Simulation summary

| Compound | Symmetry | Case | Functional | Remark | Surface formation energy [J/m2] |
|---|---|---|---|---|---|
| BeCdSn₂P₄ | I4̄ | (110)-oriented surface | r²SCAN+rVV10 | - | 0.9 |
| Tl₂PbZrS₄ | C2/c | (100)-oriented surface | r²SCAN | may be polar | 0.7 |
| Zn₄Ta₂O₉ | P3̄c1 | (101̄2)-oriented surface | r²SCAN | - | 1.0 |
| Ag₂HgGeSe₂S₂ | C2 | (110)-oriented surface | r²SCAN+rVV10 | - | 0.4 |
| Hf2Al4C5 | R-3m | (0001) surface | r²SCAN | - | 1.2 |
| Rb₂Te₂ | P6̄2m | (112̄0)-oriented surface | r²SCAN+rVV10 | - | 0.2 |
| Sm-type Li | - | (112̄0)-oriented surface | r²SCAN | - | 0.5 |
| SrPd4Ga6 | P-6m2 | (11-20) surface | r²SCAN | - | 1.0 |
| Cu₂CdGeSe₂S₂ | C2 | (100)-oriented surface | r²SCAN | - | 0.3 |
| CaPdBi₂ | P4/nmm | (001)-oriented surface | r²SCAN | - | 0.5 |
| Tc₂Fe₃Al₃ | Immm | (011)-oriented surface | r²SCAN | - | 2.3 |
| NbNiAs₂ | Pnma | (103)-oriented surface, nonmagnetic calculation | r²SCAN | - | 1.3 |
| TiNbB₂ | Amm2 | (111)-oriented surface | r²SCAN | - | 3.0 |
| Tl₂PbO₄ | Fd3̄m | (111)-oriented surface | r²SCAN | - | 0.3 |
| ScAl₂B₆ | P6/mmm | (0001)-oriented surface | r²SCAN | - | 1.7 |
| Cu2HfGa | P63/mmc | (20-21) surface | GGA-PBEsol | - | 2.2 |
| Ba₆CeO₈ | Fm3̄m | (100)-oriented surface | r²SCAN | - | 0.5 |
| telluropalladinite (Pd₉Te₄) | - | (011)-oriented surface | r²SCAN | - | 0.8 |
| Fe₂CoAl | P4/nmm | (113)-oriented surface | r²SCAN | - | 2.4 |
| GaSn₂Bi | R3m | (112̄0)-oriented surface | r²SCAN | - | 0.6 |
| Mg₂InAsN₄ | Pmn2₁ | (230)-oriented surface | r²SCAN | - | 1.5 |
| K₃In₄Bi₄ | Immm | (114)-oriented surface | r²SCAN+rVV10 | perhaps lowered by a distortion | 0.3 |
| MgSi₂ | P4₃32 | (221)-oriented surface | r²SCAN | perhaps lowered by a distortion | 0.4 |
| Zr₆ON₂ | Pnnm | (012)-oriented surface | r²SCAN | - | 2.2 |